Calculated properties

At the r²SCAN+rVV10 level, CH4N2S [Pmc21] shows an a-axis electron effective mass of 1.5 m0, an electron effective mass along c of 2.7 m0 and a me*[010] of 8.0 m0.
According to r²SCAN+rVV10, Cs2OsBr5Cl [I4mm] has an in-plane (ab) electron effective mass of 17 m0 and an electron effective mass along c of 16 m0.
According to r²SCAN+rVV10, C20H18N4O12S2 [P-1] has an effective electron mass at 19° to the [110] direction of 2.6 m0 and an effective electron mass at 7° to the [1−10] direction of 3.4 m0.
According to r²SCAN+rVV10, In₄SnSe₇ [Pc] has an effective mass of electrons at an angle of 7° to the crystallographic a axis of 0.24 m0, a me*[010] of 0.25 m0 and an electron mass 7° off the ab-plane normal of 0.75 m0.
At the r²SCAN+rVV10 level, HfGeSe₄ [Cmc2₁] shows an a-axis electron effective mass of 0.35 m0, an electron effective mass along c of 0.54 m0 and a me*[010] of 0.70 m0.
According to r2SCAN, CsRbGa₂As₂O₇ [Imm2] has an a-axis electron effective mass of 1.2 m0, a me*[010] of 1.3 m0 and an electron effective mass along c of 1.9 m0.
At the r2SCAN level, LuYV₂O₈ [I-4m2] shows an in-plane (ab) electron effective mass of 1.4 m0 and an electron effective mass along c of 1.0 m0.
At the r2SCAN level, LaBO₃ [R3m] shows an in-plane (ab) electron effective mass of 4.3 m0 and an electron effective mass along c of 1.5 m0.
At the r2SCAN level, rhabdophane-type NdPO₄ shows an in-plane (ab) electron effective mass of 0.91 m0 and an electron effective mass along c of 0.82 m0.
According to r2SCAN, Ba2Zn3F10 [C2/m] has an effective mass of electrons along the ab-plane normal of 0.52 m0, a me*[010] of 0.52 m0 and an a-axis electron effective mass of 0.56 m0.
According to r²SCAN+U, MnAlW₂O₈ [P-1] has an effective electron mass at 4° to the [1−10] direction of 5.2 m0 and an effective electron mass at 10° to the [110] direction of 6.2 m0.
According to r²SCAN+rVV10, C11H7ClFN3O [P-1] has an electron effective mass me* (6° off the b-axis) of 4.7 m0 and an electron effective mass at 6° from the normal to the bc plane of 13 m0.
According to r2SCAN, LiBiIn₄S₈ [R3m] has an in-plane (ab) electron effective mass of 0.19 m0 and an electron effective mass along c of 0.16 m0.
At the r2SCAN level, CsTc(O2)2NCl [P212121] shows an electron effective mass along c of 16 m0, a me*[010] of 32 m0 and an a-axis electron effective mass of 34 m0.
At the r²SCAN+rVV10 level, Rb2NaVSe4 [Fddd] shows an a-axis electron effective mass of 1.4 m0, an electron effective mass along c of 3.2 m0 and a me*[010] of 8.2 m0.
At the r²SCAN+rVV10 level, TiSeO₃F₂ [P2₁/c] shows an a-axis electron effective mass of 6.4 m0 and a me*[010] of 9.2 m0.
At the r²SCAN+U level, Mn₂VO₅ [C2/c] shows an electron mass 3° off the ab-plane normal of 0.65 m0, an effective mass of electrons at an angle of 3° to the crystallographic a axis of 1.5 m0 and a me*[010] of 2.0 m0.
At the r2SCAN level, Pb(N₃)Cl [P2₁/m] shows an effective mass of electrons at an angle of 4° to the crystallographic a axis of 0.37 m0, a me*[010] of 1.5 m0 and an electron mass 4° off the ab-plane normal of 2.6 m0.
According to r2SCAN, SrLa₂SnO₆ [R3] has an in-plane (ab) electron effective mass of 0.66 m0 and an electron effective mass along c of 0.49 m0.
According to r2SCAN, DyCoH₆ [R-3m] has an in-plane (ab) electron effective mass of 0.67 m0 and an electron effective mass along c of 0.68 m0.
According to r2SCAN, BaAl₂GeS₆ [P1] has an effective electron mass at 21° to the [111] direction of 1.1 m0, an effective electron mass at 8° to the [1−1−1] direction of 2.2 m0 and an effective electron mass at 9° to the [01−1] direction of 2.8 m0.
At the r2SCAN level, La₁₅GdO₂₄ [C2] shows an effective mass of electrons at an angle of 9° to the crystallographic a axis of 0.75 m0 and a me* perpendicular to that axis of 0.73 m0.
At the r²SCAN+U level, Rb₂UI₄Br₂ [C2/m] shows an effective mass of electrons at an angle of 2° to the crystallographic a axis of 10 m0 and a me*[010] of 26 m0.
According to r²SCAN+rVV10, C₁₄H₁₆N₂S₂ [P2₁/c] has an electron mass 9° off the ab-plane normal of 1.0 m0, a me*[010] of 2.2 m0 and an effective mass of electrons at an angle of 9° to the crystallographic a axis of 4.3 m0.
According to r2SCAN, Na3Ca3IO8 [R-3m] has an in-plane (ab) electron effective mass of 0.54 m0 and an electron effective mass along c of 0.60 m0.
According to r²SCAN+rVV10, Ba₂Zn₂Sb₂O [P6₃/mmc] has an in-plane (ab) electron effective mass of 0.22 m0 and an electron effective mass along c of 0.75 m0.
According to r2SCAN, Rb2Co2PtS4 [Fmmm] has an a-axis electron effective mass of 0.99 m0, an electron effective mass along c of 1.4 m0 and a me*[010] of 5.2 m0.
At the r²SCAN+U+rVV10 level, CsKCoBr₄ [P2₁/m] shows an effective electron mass at 8° to the c direction of 42 m0.
According to r²SCAN+U, orthorhombic YCoO₃ has an electron effective mass along c of 0.93 m0, an a-axis electron effective mass of 0.95 m0 and a me*[010] of 10 m0.
According to r2SCAN, Sr₄Ta₂O₉ [P2₁/c] has an effective mass of electrons at an angle of 19° to the crystallographic a axis of 0.92 m0, a me*[010] of 1.2 m0 and an electron mass 19° off the ab-plane normal of 1.4 m0.
According to r2SCAN, Na₂ZnRhF₇ [Imma] has a me*[010] of 2.0 m0, an a-axis electron effective mass of 2.0 m0 and an electron effective mass along c of 14 m0.
According to r2SCAN, Sr4CaCr2O6S2 [P-4m2] has an in-plane (ab) electron effective mass of 2.1 m0 and an electron effective mass along c of 3.9 m0.